We ran r2SCAN meta-GGA on Y<sub>2</sub>IrPdIn<sub>4</sub> [#38] and found that its indium 5s occupation number per atom is 1.1, its normalized first moment of the occupied In 5s projected density of states about E<sub>F</sub> is -6.08 eV, its indium 5p occupation number per atom is 2.2 and its normalized first moment of the occupied In 5p projected density of states about E<sub>F</sub> is -2.91 eV.
We ran r2SCAN meta-GGA on NbCoRhCu [#216] and found that its copper 3d occupation number per atom is 9.7 and its normalized first moment of the occupied Cu 3d projected density of states about E<sub>F</sub> is -2.68 eV.
When Ca<sub>3</sub>P<sub>2</sub> [#206] is calculated with r2SCAN+rVV10, the phosphorus 3p occupation number per atom is 5.0 and the DOS-weighted average of E − E<sub>VBM</sub> over occupied P 3p states is -0.54 eV.
We ran r2SCAN meta-GGA on Zr<sub>3</sub>Co<sub>2</sub>Ru [#65] and found that its zirconium 4d occupation number per atom is 3.1, its normalized first moment of the occupied Zr 4d projected density of states about E<sub>F</sub> is -2.48 eV, its cobalt 3d occupation number per atom is 7.8, its normalized first moment of the occupied Co 3d projected density of states about E<sub>F</sub> is -2.38 eV, its ruthenium 4d occupation number per atom is 7.4 and its normalized first moment of the occupied Ru 4d projected density of states about E<sub>F</sub> is -2.70 eV.
When RbNiPS<sub>4</sub> [#140] is calculated with r2SCAN+rVV10, the rubidium 4p occupation number per atom is 6.0, the DOS-weighted average of E − E<sub>VBM</sub> over occupied Rb 4p states is -10.69 eV, the nickel 3d occupation number per atom is 8.8, the DOS-weighted average of E − E<sub>VBM</sub> over occupied Ni 3d states is -1.13 eV, the phosphorus 3p occupation number per atom is 2.8 and the sulfur 3p occupation number per atom is 4.6.
When C<sub>49</sub>H<sub>26</sub> [#1] is calculated with r2SCAN+rVV10, the carbon 2p occupation number per atom is 3.1, the DOS-weighted average of E − E<sub>VBM</sub> over occupied C 2p states is -5.85 eV, the hydrogen 1s occupation number per atom is 0.7 and the DOS-weighted average of E − E<sub>VBM</sub> over occupied H 1s states is -6.35 eV.
We ran r2SCAN+U on KMgFe(PO<sub>4</sub>)<sub>2</sub> [#14] and found that its potassium 3p occupation number per atom is 6.0, its DOS-weighted average of E − E<sub>VBM</sub> over occupied K 3p states is -11.14 eV, its iron 3d occupation number per atom is 5.6, its DOS-weighted average of E − E<sub>VBM</sub> over occupied Fe 3d states is -5.61 eV, its phosphorus 3p occupation number per atom is 1.0 and its DOS-weighted average of E − E<sub>VBM</sub> over occupied P 3p states is -5.01 eV.
We ran r2SCAN meta-GGA on La<sub>4</sub>Mg<sub>3</sub>Fe<sub>2</sub> [#10] and found that its lanthanum 5d occupation number per atom is 2.7, its normalized first moment of the occupied La 5d projected density of states about E<sub>F</sub> is -1.42 eV, its lanthanum 4f occupation number per atom is 0.1, its normalized first moment of the occupied La 4f projected density of states about E<sub>F</sub> is -0.99 eV, its iron 3d occupation number per atom is 6.8 and its normalized first moment of the occupied Fe 3d projected density of states about E<sub>F</sub> is -2.19 eV.